Formula, Symmetry, Theory, Volume [A^3/atom]
Mg6SeSTe4, Cm, r²SCAN, 23.8